Mg5S3SeTe [Imm2, orthorhombic]
functional: vdW-DF-cx
calculated band gap: 1.69 eV

NaAgGa2Te4 [I-4, tetragonal], (001) biaxial strain, ε = -0.75%
functional: r²SCAN
calculated min. direct gap: 1.210 eV

SnNb2O6 [C2/c], -4.5% biaxial strain in the (001) plane
functional: GGA-PBEsol
static dielectric constant: 61.4

ScHfP2 [P4/mmm, tetragonal]
functional: r²SCAN
average DOS within approximately ±0.2 eV of the Fermi level: 0.314 states/eV per atom
mean carrier speed at the Fermi energy: 7.791 10⁵ m/s
direction-averaged Drude plasma frequency: 5.568 eV
ω_p (basal plane): 5.517 eV
ħω_p,c: 5.668 eV
⟨ρλ⟩ (orientational average): 13.64 10⁻¹⁶ Ω m²

RbAuSeS [Pmc21]
functional: SevenNet-l3i5 (machine-learned potential)
ΔH_f: -0.59 eV atom⁻¹

InAl4Sb4P [Cm, monoclinic]
functional: GGA-PBEsol
longitudinal wave velocity of the polycrystalline aggregate: 4.649 km s⁻¹
shear sound speed (polycrystalline): 2.581 km s⁻¹
elastic-constant Debye temperature T_D: 281.7 K

AlPO4 [P2_1, monoclinic], (001) biaxial strain, ε = +1.2%
functional: optB88-vdW
calculated min. direct gap: 5.402 eV

CsNbCl6 [R-3, rhombohedral]
functional: LDA
remark: doubtful
hole conductivity effective mass (directional harmonic mean): 1.653 m_0

NaF [I4/mmm, tetragonal]
functional: LDA
lowest zone-center optical phonon frequency (negative if imaginary): 103.0 cm⁻¹

BaHfP2O8 [P-3m1]
functional: GGA-PBEsol
remark: doubtful
hole conductivity effective mass (directional harmonic mean): 1.953 m_0

SrPd2In [P63/mmc], -0.5% uniaxial strain along [11-20]
functional: r²SCAN
average DOS within approximately ±0.2 eV of the Fermi level: 0.458 states/eV per atom
strain energy per atom: 0.094 meV/atom
uniaxial stress σ (positive in tension): -0.327 GPa

KCd2GaSe4 [I-4, tetragonal]
functional: r²SCAN
lowest zone-center optical phonon frequency (negative if imaginary): 30.94 cm⁻¹